Relaxed structures from a DFT study of Cl substituting for N at the (11-21) twin boundary in WC-type TaN

They can include metastable forms and reference structures, such as a clean host or a free molecule. Learned potentials proposed many of the starting structures, and made any amorphous part.

A periodic cell (ClN87Ta88), relaxed in r2SCAN with the first 20 atoms held:
176
Lattice="5.0862 6.4738 0 -5.0862 6.4738 0 0 0 29.3503" pbc="T T T"
N 0 4.417 0
N -2.543 7.654 0
N 2.543 7.654 0
N 0 10.891 0
Ta 1.462 3.144 0.832
Ta -1.081 6.381 0.832
Ta 4.005 6.381 0.832
Ta 1.462 9.618 0.832
N -0.186 1.803 1.523
N -2.729 5.04 1.523
N 2.358 5.04 1.523
N -0.186 8.277 1.523
N 0.186 1.803 27.828
N -2.358 5.04 27.828
N 2.729 5.04 27.828
N 0.186 8.277 27.828
Ta -1.462 3.144 28.518
Ta -4.005 6.381 28.518
Ta 1.081 6.381 28.518
Ta -1.462 9.618 28.518
Ta -1.031 3.8 2.07
Ta -3.574 7.037 2.07
Ta 1.512 7.037 2.07
Ta -1.031 10.274 2.07
N -0.185 5.757 2.739
N -2.728 8.993 2.739
N 2.358 8.994 2.739
N -0.185 12.23 2.739
Ta 1.52 4.48 3.401
Ta -1.023 7.717 3.401
Ta 4.063 7.717 3.401
Ta 1.52 10.954 3.401
N -0.18 3.186 4.055
N -2.723 6.423 4.056
N 2.363 6.423 4.055
N -0.18 9.66 4.055
Ta -1.024 5.14 4.702
Ta -3.567 8.376 4.702
Ta 1.52 8.377 4.702
Ta -1.024 11.613 4.701
N -0.176 0.614 5.356
N -2.719 3.851 5.356
N 2.366 3.851 5.356
N -0.177 7.088 5.356
Ta -1.024 2.569 6.006
Ta -3.567 5.806 6.006
Ta 1.519 5.806 6.005
Ta -1.024 9.043 6.006
N -0.176 4.522 6.659
N -2.72 7.758 6.66
N 2.367 7.759 6.658
N -0.176 10.995 6.658
Ta 1.519 3.234 7.309
Ta -1.024 6.472 7.31
Ta 4.063 6.472 7.308
Ta 1.52 9.709 7.309
N -0.176 1.947 7.964
N -2.719 5.185 7.965
N 2.367 5.184 7.962
N -0.176 8.421 7.963
Ta -1.024 3.902 8.613
Ta -3.566 7.138 8.615
Ta 1.518 7.138 8.611
Ta -1.023 10.372 8.61
N -0.177 5.857 9.267
N -2.72 9.091 9.269
N 2.368 9.093 9.266
N -0.174 12.329 9.264
Ta -1.022 1.327 9.912
Ta -3.562 4.567 9.919
Ta 1.52 4.57 9.911
Ta -1.023 7.804 9.918
N -0.181 3.284 10.568
N -2.724 6.522 10.58
N 2.364 6.521 10.558
N -0.173 9.753 10.564
Ta 1.524 1.991 11.226
Ta -1.023 5.236 11.226
Ta 4.071 5.219 11.202
Ta 1.517 8.462 11.217
N -0.183 0.706 11.881
N -2.729 3.948 11.893
N 2.378 3.954 11.861
N -0.187 7.189 11.894
Ta -1.052 2.672 12.51
Ta 1.498 5.913 12.538
Ta -3.56 5.905 12.571
Ta -1.022 9.138 12.552
N -0.183 4.684 13.102
N -2.706 7.925 13.118
N 2.373 7.893 13.102
N -0.158 11.118 13.085
Ta 1.574 3.408 13.757
Ta 3.984 6.428 13.753
Ta -1.069 6.546 13.826
Ta 1.471 9.759 13.816
Cl -0.001 1.921 14.676
N -2.538 5.259 14.664
N 2.537 5.259 14.686
N 0 8.513 14.675
Ta 1.069 6.547 15.524
Ta -1.471 9.76 15.534
Ta -1.574 3.409 15.593
Ta -3.984 6.428 15.597
N 0.182 4.685 16.248
N -2.373 7.894 16.249
N 2.706 7.926 16.233
N 0.158 11.119 16.266
Ta 1.052 2.673 16.84
Ta -1.498 5.914 16.813
Ta 3.56 5.906 16.779
Ta 1.022 9.139 16.799
N 0.183 0.707 17.47
N 2.728 3.949 17.458
N -2.378 3.955 17.49
N 0.187 7.189 17.457
Ta -1.524 1.992 18.124
Ta -4.072 5.22 18.148
Ta 1.022 5.237 18.124
Ta -1.517 8.463 18.134
N 0.18 3.284 18.782
N -2.365 6.522 18.793
N 2.724 6.523 18.771
N 0.173 9.754 18.787
Ta 1.022 1.328 19.439
Ta -1.52 4.571 19.439
Ta 3.562 4.568 19.431
Ta 1.023 7.805 19.433
N 0.177 5.858 20.083
N -2.368 9.094 20.084
N 2.719 9.092 20.081
N 0.173 12.33 20.087
Ta 1.024 3.903 20.738
Ta -1.518 7.139 20.74
Ta 3.566 7.139 20.735
Ta 1.023 10.373 20.74
N 0.175 1.948 21.387
N -2.367 5.185 21.389
N 2.719 5.186 21.385
N 0.176 8.422 21.387
Ta -1.519 3.235 22.041
Ta -4.063 6.472 22.043
Ta 1.024 6.473 22.041
Ta -1.52 9.71 22.041
N 0.176 4.522 22.692
N -2.368 7.76 22.692
N 2.719 7.759 22.691
N 0.176 10.996 22.692
Ta 1.024 2.57 23.345
Ta -1.519 5.807 23.345
Ta 3.567 5.807 23.344
Ta 1.024 9.043 23.345
N 0.176 0.615 23.995
N -2.367 3.851 23.995
N 2.719 3.852 23.994
N 0.177 7.088 23.995
Ta 1.024 5.14 24.649
Ta -1.52 8.377 24.649
Ta 3.567 8.377 24.649
Ta 1.023 11.614 24.649
N 0.18 3.187 25.295
N -2.363 6.424 25.295
N 2.723 6.424 25.295
N 0.18 9.66 25.295
Ta -1.52 4.48 25.949
Ta -4.064 7.717 25.949
Ta 1.023 7.717 25.949
Ta -1.52 10.954 25.949
N 0.185 5.757 26.612
N -2.358 8.994 26.612
N 2.728 8.994 26.612
N 0.185 12.231 26.612
Ta 1.031 3.8 27.281
Ta -1.512 7.037 27.281
Ta 3.574 7.037 27.281
Ta 1.031 10.274 27.281

A periodic cell (ClN87Ta88), relaxed in r2SCAN with the first 20 atoms held:
176
Lattice="5.0862 6.4738 0 -5.0862 6.4738 0 0 0 29.3503" pbc="T T T"
N 0 4.417 0
N -2.543 7.654 0
N 2.543 7.654 0
N 0 10.891 0
Ta 1.462 3.144 0.832
Ta -1.081 6.381 0.832
Ta 4.005 6.381 0.832
Ta 1.462 9.618 0.832
N -0.186 1.803 1.523
N -2.729 5.04 1.523
N 2.358 5.04 1.523
N -0.186 8.277 1.523
N 0.186 1.803 27.828
N -2.358 5.04 27.828
N 2.729 5.04 27.828
N 0.186 8.277 27.828
Ta -1.462 3.144 28.518
Ta -4.005 6.381 28.518
Ta 1.081 6.381 28.518
Ta -1.462 9.618 28.518
Ta -1.033 3.802 2.074
Ta -3.576 7.039 2.074
Ta 1.51 7.039 2.074
Ta -1.033 10.276 2.074
N -0.188 5.76 2.744
N -2.731 8.997 2.744
N 2.355 8.997 2.744
N -0.188 12.234 2.744
Ta 1.517 4.485 3.406
Ta -1.026 7.722 3.406
Ta 4.06 7.722 3.406
Ta 1.517 10.959 3.406
N -0.185 3.193 4.064
N -2.728 6.43 4.063
N 2.358 6.43 4.064
N -0.185 9.666 4.063
Ta -1.029 5.147 4.71
Ta -3.572 8.385 4.71
Ta 1.514 8.384 4.71
Ta -1.03 11.621 4.71
N -0.184 0.624 5.366
N -2.727 3.86 5.366
N 2.359 3.86 5.367
N -0.184 7.097 5.367
Ta -1.032 2.58 6.016
Ta -3.575 5.816 6.016
Ta 1.511 5.817 6.018
Ta -1.032 9.054 6.017
N -0.186 4.533 6.674
N -2.728 7.771 6.672
N 2.357 7.77 6.673
N -0.185 11.007 6.671
Ta 1.509 3.251 7.325
Ta -1.034 6.486 7.322
Ta 4.052 6.484 7.32
Ta 1.51 9.721 7.321
N -0.188 1.964 7.979
N -2.729 5.199 7.977
N 2.353 5.2 7.984
N -0.186 8.436 7.978
Ta -1.036 3.915 8.63
Ta -3.578 7.153 8.623
Ta 1.506 7.154 8.629
Ta -1.036 10.392 8.626
N -0.195 5.872 9.292
N -2.734 9.115 9.283
N 2.355 9.106 9.284
N -0.185 12.342 9.28
Ta -1.037 1.34 9.925
Ta -3.574 4.583 9.934
Ta -1.034 7.828 9.938
Ta 1.502 4.595 9.952
N -0.205 3.308 10.606
N -2.733 6.537 10.582
N 2.354 6.536 10.593
N -0.178 9.779 10.571
Ta 1.497 2.013 11.217
Ta 4.062 5.245 11.237
Ta -1.059 5.271 11.218
Ta 1.496 8.48 11.245
N -0.18 0.706 11.9
N -2.73 3.958 11.908
N 2.346 3.988 11.907
N -0.206 7.217 11.944
Ta -1.07 2.581 12.542
Ta -1.049 9.183 12.529
Ta -3.567 5.916 12.584
Ta 1.56 5.954 12.596
N -2.757 7.933 13.067
N 2.34 7.901 13.148
N -0.169 11.151 13.126
Cl -0.294 4.651 13.448
Ta 4.038 6.537 13.848
Ta 1.471 9.804 13.847
Ta 1.612 3.231 13.862
Ta -1.193 6.846 13.989
N 0.039 2.003 14.7
N -2.594 5.326 14.66
N 2.565 5.275 14.682
N 0.1 8.527 14.782
Ta -1.453 3.258 15.549
Ta -4.033 6.517 15.541
Ta 1.1 6.568 15.53
Ta -1.419 9.784 15.539
N 0.187 4.659 16.236
N -2.314 7.848 16.151
N 2.74 7.878 16.237
N 0.203 11.126 16.234
Ta 1.054 2.646 16.766
Ta -1.493 5.881 16.776
Ta 3.584 5.887 16.782
Ta 1.056 9.13 16.792
N -2.336 3.928 17.443
N 2.749 3.925 17.437
N 0.204 0.697 17.454
N 0.203 7.165 17.451
Ta -1.499 1.969 18.12
Ta -4.046 5.209 18.118
Ta 1.037 5.21 18.105
Ta -1.501 8.442 18.099
N 0.199 3.265 18.761
N -2.345 6.503 18.758
N 2.737 6.501 18.767
N 0.194 9.738 18.767
Ta -1.503 4.55 19.416
Ta -4.045 7.789 19.412
Ta 1.038 7.787 19.418
Ta -1.506 11.022 19.413
N 0.191 5.84 20.066
N -2.351 9.075 20.062
N 2.735 9.076 20.069
N 0.19 12.314 20.069
Ta 1.038 3.886 20.72
Ta -1.506 7.123 20.719
Ta 3.581 7.122 20.723
Ta 1.037 10.36 20.723
N 0.189 1.935 21.372
N -2.354 5.172 21.372
N 2.732 5.171 21.372
N 0.188 8.409 21.373
Ta -1.508 3.223 22.027
Ta -4.051 6.46 22.027
Ta 1.035 6.459 22.027
Ta -1.508 9.696 22.026
N 0.187 4.511 22.679
N -2.357 7.747 22.679
N 2.729 7.748 22.68
N 0.186 10.985 22.68
Ta 1.033 2.56 23.333
Ta -1.51 5.797 23.333
Ta 3.576 5.796 23.333
Ta 1.033 9.033 23.333
N 0.184 0.606 23.985
N -2.359 3.843 23.985
N 2.728 3.843 23.985
N 0.184 7.08 23.985
Ta 1.03 5.133 24.64
Ta -1.513 8.37 24.64
Ta 3.573 8.369 24.64
Ta 1.03 11.606 24.64
N 0.186 3.18 25.288
N -2.358 6.417 25.288
N 2.729 6.417 25.288
N 0.186 9.654 25.288
Ta -1.516 4.475 25.944
Ta -4.059 7.712 25.944
Ta 1.027 7.712 25.944
Ta -1.516 10.949 25.944
N 0.188 5.753 26.607
N -2.355 8.99 26.607
N 2.732 8.99 26.608
N 0.188 12.227 26.607
Ta 1.033 3.797 27.276
Ta -1.51 7.034 27.276
Ta 3.577 7.034 27.276
Ta 1.033 10.271 27.276

A periodic cell (ClN87Ta88), relaxed in r2SCAN with the first 20 atoms held:
176
Lattice="5.0862 6.4738 0 -5.0862 6.4738 0 0 0 29.3503" pbc="T T T"
N 0 4.417 0
N -2.543 7.654 0
N 2.543 7.654 0
N 0 10.891 0
Ta 1.462 3.144 0.832
Ta -1.081 6.381 0.832
Ta 4.005 6.381 0.832
Ta 1.462 9.618 0.832
N -0.186 1.803 1.523
N -2.729 5.04 1.523
N 2.358 5.04 1.523
N -0.186 8.277 1.523
N 0.186 1.803 27.828
N -2.358 5.04 27.828
N 2.729 5.04 27.828
N 0.186 8.277 27.828
Ta -1.462 3.144 28.518
Ta -4.005 6.381 28.518
Ta 1.081 6.381 28.518
Ta -1.462 9.618 28.518
Ta -1.03 3.803 2.072
Ta -3.573 7.04 2.072
Ta 1.513 7.04 2.072
Ta -1.03 10.276 2.072
N -0.183 5.76 2.743
N -2.726 8.997 2.743
N 2.36 8.997 2.743
N -0.183 12.234 2.743
Ta 1.524 4.485 3.404
Ta -1.019 7.722 3.405
Ta 4.067 7.722 3.404
Ta 1.524 10.959 3.405
N -0.176 3.192 4.061
N -2.719 6.429 4.063
N 2.367 6.429 4.061
N -0.176 9.666 4.062
Ta -1.019 5.148 4.707
Ta -3.562 8.383 4.707
Ta 1.524 8.385 4.707
Ta -1.019 11.62 4.705
N -0.171 0.622 5.363
N -2.715 3.861 5.365
N 2.372 3.859 5.364
N -0.171 7.096 5.365
Ta -1.018 2.582 6.011
Ta -3.56 5.817 6.016
Ta 1.525 5.816 6.012
Ta -1.017 9.052 6.014
N -0.168 4.534 6.669
N -2.712 7.767 6.675
N 2.373 7.771 6.667
N -0.169 11.005 6.67
Ta 1.53 3.248 7.316
Ta -1.016 6.486 7.32
Ta 4.071 6.478 7.309
Ta 1.528 9.724 7.32
N -0.165 1.966 7.961
N -2.713 5.202 7.984
N 2.376 5.195 7.971
N -0.164 8.433 7.977
Ta -1.013 3.927 8.626
Ta -3.555 7.151 8.633
Ta 1.524 7.151 8.622
Ta -1.009 10.383 8.622
N -0.159 5.871 9.286
N -2.693 9.108 9.276
N 2.369 9.117 9.281
N -0.176 12.338 9.287
Ta -1.046 1.367 9.85
Ta -3.554 4.586 9.948
Ta 1.526 4.587 9.93
Ta -0.992 7.814 9.94
N -0.157 3.315 10.578
N -2.692 6.538 10.607
N 2.386 6.531 10.584
N -0.151 9.755 10.598
Ta -0.994 5.246 11.242
Ta 4.041 5.158 11.233
Ta -3.46 8.527 11.226
Ta 1.543 8.474 11.262
Cl -0.18 0.747 11.94
N -2.716 3.962 11.922
N 2.37 3.96 11.93
N -0.153 7.198 11.926
Ta -3.485 5.86 12.638
Ta 1.529 5.917 12.6
Ta -1.005 9.143 12.617
Ta -1.073 2.78 12.67
N -0.165 4.702 13.147
N -2.704 7.911 13.135
N 2.367 7.929 13.175
N -0.182 11.146 13.181
Ta 1.468 3.316 13.857
Ta -1.05 6.563 13.858
Ta 1.457 9.792 13.88
Ta 3.948 6.542 13.995
N -0.008 2.051 14.703
N 2.507 5.241 14.706
N -2.534 5.285 14.701
N -0.009 8.509 14.69
Ta 1.065 6.53 15.548
Ta -1.474 9.773 15.536
Ta -1.476 3.309 15.559
Ta -4.009 6.538 15.552
N 0.168 4.648 16.235
N -2.369 7.887 16.225
N 2.722 7.873 16.221
N 0.179 11.118 16.229
Ta 1.023 2.654 16.78
Ta -1.518 5.892 16.782
Ta 3.567 5.877 16.806
Ta 1.024 9.121 16.782
N 0.184 0.694 17.456
N -2.365 3.932 17.455
N 2.721 3.927 17.453
N 0.179 7.168 17.451
Ta -1.524 1.97 18.117
Ta -4.067 5.208 18.117
Ta 1.016 5.207 18.12
Ta -1.525 8.447 18.114
N 0.174 3.265 18.77
N -2.368 6.504 18.768
N 2.716 6.502 18.774
N 0.175 9.739 18.769
Ta 1.019 1.314 19.421
Ta 3.562 4.549 19.425
Ta -1.525 4.551 19.421
Ta 1.018 7.788 19.42
N 0.172 5.84 20.072
N -2.371 9.077 20.071
N 2.715 9.077 20.072
N 0.173 12.314 20.073
Ta 1.02 3.886 20.727
Ta -1.523 7.124 20.726
Ta 3.563 7.124 20.727
Ta 1.021 10.361 20.727
N 0.173 1.935 21.377
N -2.37 5.172 21.377
N 2.716 5.172 21.378
N 0.173 8.409 21.377
Ta -1.522 3.224 22.032
Ta -4.065 6.46 22.032
Ta 1.021 6.461 22.031
Ta -1.522 9.697 22.032
N 0.174 4.511 22.684
N -2.369 7.748 22.683
N 2.717 7.748 22.684
N 0.174 10.985 22.684
Ta 1.022 2.56 23.337
Ta -1.521 5.797 23.337
Ta 3.565 5.797 23.337
Ta 1.022 9.034 23.337
N 0.175 0.606 23.988
N -2.368 3.843 23.988
N 2.718 3.843 23.989
N 0.175 7.08 23.988
Ta 1.022 5.133 24.643
Ta -1.521 8.37 24.643
Ta 3.565 8.37 24.643
Ta 1.022 11.607 24.643
N 0.179 3.181 25.291
N -2.364 6.418 25.291
N 2.722 6.418 25.291
N 0.179 9.655 25.291
Ta -1.521 4.476 25.945
Ta -4.064 7.713 25.945
Ta 1.022 7.713 25.945
Ta -1.521 10.949 25.945
N 0.185 5.754 26.609
N -2.358 8.991 26.609
N 2.728 8.991 26.609
N 0.185 12.227 26.609
Ta 1.031 3.798 27.277
Ta -1.512 7.035 27.277
Ta 3.574 7.035 27.277
Ta 1.031 10.271 27.277

A slab (ClN87Ta88, net moment 0.2 μB), relaxed in r2SCAN with the first 20 atoms held:
176
Lattice="5.0862 6.4738 0 -5.0862 6.4738 0 0 0 41.15" pbc="T T F"
N 0.192 1.809 18.744
N -2.351 5.046 18.744
N 2.735 5.046 18.744
N 0.192 8.283 18.744
Ta -1.455 3.15 19.436
Ta -3.998 6.387 19.436
Ta 1.088 6.387 19.436
Ta -1.455 9.624 19.436
N 0.006 4.425 20.268
N -2.537 7.662 20.268
N 2.549 7.662 20.268
N 0.006 10.899 20.268
Ta 1.469 3.154 21.1
Ta -1.074 6.39 21.1
Ta 4.012 6.39 21.1
Ta 1.469 9.627 21.1
N -0.179 1.813 21.79
N -2.722 5.05 21.79
N 2.364 5.05 21.79
N -0.179 8.287 21.79
Ta -1.452 3.263 6.503
Ta -3.995 6.5 6.503
Ta 1.091 6.5 6.503
Ta -1.452 9.736 6.503
N 0.131 4.688 7.097
N -2.413 7.925 7.097
N 2.674 7.925 7.097
N 0.131 11.162 7.097
Ta 1.023 2.698 7.665
Ta -1.52 5.935 7.665
Ta 3.566 5.935 7.665
Ta 1.023 9.172 7.665
N 0.211 0.734 8.32
N -2.332 3.971 8.32
N 2.754 3.971 8.32
N 0.211 7.208 8.32
Ta -1.526 2.002 9.007
Ta -4.069 5.239 9.007
Ta 1.017 5.239 9.007
Ta -1.526 8.476 9.007
N 0.189 3.288 9.667
N -2.354 6.525 9.667
N 2.732 6.525 9.667
N 0.189 9.762 9.667
Ta 1.029 1.336 10.316
Ta -1.514 4.573 10.316
Ta 3.572 4.573 10.316
Ta 1.029 7.809 10.316
N 0.183 5.862 10.966
N -2.36 9.099 10.966
N 2.726 9.099 10.966
N 0.183 12.336 10.966
Ta 1.028 3.907 11.621
Ta -1.515 7.144 11.621
Ta 3.571 7.144 11.621
Ta 1.028 10.38 11.621
N 0.179 1.954 12.277
N -2.364 5.191 12.277
N 2.723 5.191 12.277
N 0.179 8.428 12.277
Ta -1.514 3.241 12.931
Ta -4.057 6.478 12.931
Ta 1.029 6.479 12.931
Ta -1.514 9.715 12.931
N 0.182 4.528 13.585
N -2.361 7.765 13.585
N 2.725 7.765 13.585
N 0.182 11.002 13.585
Ta 1.029 2.575 14.24
Ta -1.514 5.812 14.24
Ta 3.572 5.812 14.24
Ta 1.029 9.049 14.24
N 0.182 0.621 14.893
N -2.361 3.857 14.893
N 2.725 3.857 14.893
N 0.182 7.094 14.893
Ta 1.029 5.146 15.549
Ta -1.514 8.383 15.549
Ta 3.572 8.383 15.549
Ta 1.029 11.62 15.549
N 0.186 3.192 16.198
N -2.357 6.429 16.198
N 2.729 6.429 16.198
N 0.186 9.666 16.198
Ta -1.515 4.486 16.856
Ta -4.058 7.723 16.856
Ta 1.028 7.723 16.856
Ta -1.515 10.96 16.856
N 0.192 5.763 17.521
N -2.351 9 17.521
N 2.735 9 17.521
N 0.192 12.237 17.521
Ta 1.038 3.806 18.189
Ta -1.505 7.043 18.189
Ta 3.581 7.043 18.189
Ta 1.038 10.28 18.189
Ta -1.024 3.81 22.346
Ta -3.568 7.047 22.346
Ta 1.519 7.047 22.346
Ta -1.024 10.284 22.346
N -0.178 5.767 23.015
N -2.722 9.004 23.015
N 2.365 9.004 23.015
N -0.178 12.241 23.015
Ta 1.528 4.49 23.68
Ta -1.015 7.727 23.68
Ta 4.071 7.727 23.68
Ta 1.528 10.964 23.68
N -0.173 3.196 24.337
N -2.716 6.433 24.337
N 2.371 6.433 24.337
N -0.172 9.67 24.337
Ta -1.016 5.15 24.986
Ta -3.559 8.387 24.986
Ta 1.528 8.387 24.987
Ta -1.016 11.624 24.987
N -0.169 0.624 25.643
N -2.712 3.861 25.642
N 2.374 3.861 25.642
N -0.168 7.098 25.641
Ta -1.016 2.579 26.296
Ta -3.559 5.817 26.296
Ta 1.527 5.816 26.296
Ta -1.016 9.053 26.295
N -0.169 4.532 26.949
N -0.169 11.007 26.95
N -2.712 7.769 26.95
N 2.376 7.769 26.951
Ta 1.526 3.244 27.604
Ta -1.016 6.483 27.605
Ta 4.07 6.484 27.607
Ta 1.528 9.72 27.606
N -0.169 1.958 28.264
N -2.71 5.196 28.26
N 2.376 5.197 28.258
N -0.166 8.433 28.258
Ta -1.015 3.91 28.915
Ta -3.557 7.148 28.916
Ta 1.53 7.149 28.914
Ta -1.014 10.383 28.912
N -0.166 5.864 29.564
N -2.714 9.1 29.568
N 2.38 9.102 29.569
N -0.167 12.341 29.569
Ta -1.014 1.341 30.234
Ta -3.559 4.576 30.221
Ta 1.52 4.574 30.212
Ta -1.016 7.814 30.218
N -0.181 3.292 30.883
N -2.718 6.534 30.875
N 2.367 6.534 30.87
N -0.169 9.77 30.862
Ta 1.529 2 31.544
Ta 4.078 5.241 31.521
Ta -1.014 5.255 31.538
Ta 1.54 8.495 31.541
N -0.174 0.728 32.248
N 2.356 3.949 32.165
N -2.717 3.956 32.191
N -0.171 7.195 32.174
Ta -1.011 2.687 32.843
Ta 1.515 5.911 32.832
Ta -3.555 5.892 32.888
Ta -1.014 9.132 32.863
N -0.14 4.694 33.437
N -2.668 7.903 33.438
N -0.134 11.134 33.414
N 2.439 7.936 33.467
Ta 1.6 3.376 34.099
Ta 3.865 6.316 34.133
Ta -1.176 6.476 34.162
Ta 1.376 9.675 34.155
N 2.373 5.191 34.65
N -2.701 5.31 34.654
N -0.156 8.512 34.655
Cl -0.214 2.01 35.304

A slab (ClN87Ta88, net moment 0.6 μB), relaxed in r2SCAN with the first 20 atoms held:
176
Lattice="5.0862 6.4738 0 -5.0862 6.4738 0 0 0 41.15" pbc="T T F"
N 0.192 1.809 18.744
N -2.351 5.046 18.744
N 2.735 5.046 18.744
N 0.192 8.283 18.744
Ta -1.455 3.15 19.436
Ta -3.998 6.387 19.436
Ta 1.088 6.387 19.436
Ta -1.455 9.624 19.436
N 0.006 4.425 20.268
N -2.537 7.662 20.268
N 2.549 7.662 20.268
N 0.006 10.899 20.268
Ta 1.469 3.154 21.1
Ta -1.074 6.39 21.1
Ta 4.012 6.39 21.1
Ta 1.469 9.627 21.1
N -0.179 1.813 21.79
N -2.722 5.05 21.79
N 2.364 5.05 21.79
N -0.179 8.287 21.79
Cl -1.335 3.004 4.085
Ta -1.448 3.273 6.399
Ta -3.973 6.48 6.514
Ta 1.105 6.5 6.498
Ta -1.429 9.72 6.512
N 0.129 4.688 7.085
N -2.434 7.943 7.061
N 2.667 7.94 7.085
N 0.139 11.156 7.09
Ta 1.014 2.699 7.674
Ta -1.518 5.926 7.667
Ta 3.569 5.929 7.671
Ta 1.026 9.169 7.685
N 0.209 0.735 8.317
N -2.345 3.979 8.336
N 2.756 3.971 8.323
N 0.21 7.207 8.322
Ta -1.525 2.012 8.993
Ta -4.062 5.24 9.013
Ta 1.015 5.244 9.004
Ta -1.526 8.478 9.012
N 0.188 3.287 9.659
N -2.352 6.527 9.665
N 2.734 6.521 9.662
N 0.189 9.757 9.67
Ta 1.027 1.337 10.314
Ta -1.516 4.574 10.315
Ta 3.571 4.573 10.316
Ta 1.03 7.808 10.318
N 0.182 5.862 10.966
N -2.361 9.098 10.967
N 2.725 9.1 10.966
N 0.182 12.336 10.967
Ta 1.027 3.907 11.62
Ta -1.515 7.144 11.622
Ta 3.57 7.145 11.617
Ta 1.028 10.379 11.624
N 0.179 1.955 12.275
N -2.364 5.192 12.276
N 2.722 5.191 12.276
N 0.179 8.428 12.278
Ta -1.515 3.241 12.93
Ta -4.058 6.479 12.931
Ta 1.029 6.478 12.931
Ta -1.515 9.715 12.931
N 0.181 4.527 13.584
N -2.362 7.765 13.585
N 2.725 7.764 13.584
N 0.181 11.002 13.585
Ta 1.029 2.575 14.24
Ta -1.514 5.812 14.24
Ta 3.572 5.813 14.239
Ta 1.029 9.049 14.241
N 0.182 0.621 14.893
N -2.361 3.857 14.893
N 2.725 3.857 14.893
N 0.182 7.094 14.893
Ta 1.029 5.146 15.549
Ta -1.514 8.383 15.549
Ta 3.572 8.383 15.549
Ta 1.029 11.62 15.549
N 0.186 3.192 16.198
N -2.358 6.429 16.198
N 2.729 6.429 16.198
N 0.186 9.666 16.198
Ta -1.515 4.486 16.856
Ta -4.058 7.723 16.855
Ta 1.028 7.723 16.856
Ta -1.515 10.96 16.855
N 0.192 5.763 17.52
N -2.352 9 17.52
N 2.735 9 17.52
N 0.192 12.237 17.52
Ta 1.038 3.806 18.189
Ta -1.505 7.043 18.189
Ta 3.581 7.043 18.189
Ta 1.038 10.28 18.189
Ta -1.025 3.81 22.346
Ta -3.568 7.047 22.346
Ta 1.519 7.047 22.346
Ta -1.024 10.284 22.346
N -0.179 5.767 23.015
N -2.722 9.004 23.015
N 2.364 9.004 23.015
N -0.179 12.241 23.015
Ta 1.528 4.49 23.68
Ta -1.015 7.727 23.68
Ta 4.071 7.727 23.68
Ta 1.528 10.964 23.68
N -0.173 3.196 24.337
N -2.716 6.433 24.337
N 2.37 6.433 24.337
N -0.173 9.67 24.337
Ta -1.016 5.15 24.987
Ta -3.559 8.387 24.987
Ta 1.527 8.387 24.987
Ta -1.016 11.624 24.987
N -0.169 0.624 25.642
N -2.712 3.861 25.642
N 2.374 3.861 25.641
N -0.169 7.098 25.642
Ta -1.017 2.58 26.297
Ta -3.559 5.817 26.296
Ta 1.526 5.817 26.296
Ta -1.016 9.054 26.296
N -2.712 7.769 26.949
N -0.168 11.007 26.949
N -0.169 4.531 26.951
N 2.374 7.769 26.95
Ta 1.526 3.246 27.605
Ta -1.017 6.481 27.604
Ta 4.069 6.483 27.604
Ta 1.527 9.719 27.606
N -0.168 1.96 28.259
N -2.71 5.195 28.26
N 2.374 5.197 28.259
N -0.167 8.434 28.257
Ta -1.014 3.909 28.918
Ta -3.558 7.147 28.913
Ta 1.528 7.149 28.915
Ta -1.015 10.388 28.912
N -0.173 5.858 29.569
N -2.709 9.102 29.563
N 2.376 9.1 29.571
N -0.167 12.337 29.568
Ta -1.018 1.336 30.218
Ta -3.557 4.579 30.227
Ta 1.52 4.575 30.228
Ta -1.019 7.817 30.214
N -0.177 3.296 30.883
N -2.72 6.529 30.88
N 2.363 6.533 30.87
N -0.163 9.78 30.86
Ta 1.536 2.013 31.524
Ta -1.019 5.257 31.542
Ta 4.071 5.256 31.536
Ta 1.533 8.483 31.54
N -0.182 0.72 32.206
N -2.703 3.962 32.187
N 2.377 3.954 32.163
N -0.192 7.24 32.154
Ta -0.975 9.157 32.825
Ta -0.964 2.636 32.871
Ta -3.527 5.897 32.884
Ta 1.45 5.87 32.853
N -2.637 7.916 33.41
N -0.113 11.159 33.427
N 2.411 7.931 33.471
Ta 1.401 9.714 34.147
Ta 1.481 3.162 34.185
Ta 3.786 6.368 34.155
Ta -1.142 6.625 34.182
N 2.299 5.186 34.632
N -2.534 5.259 34.598
N -0.164 8.562 34.64
N -0.155 2.331 34.677
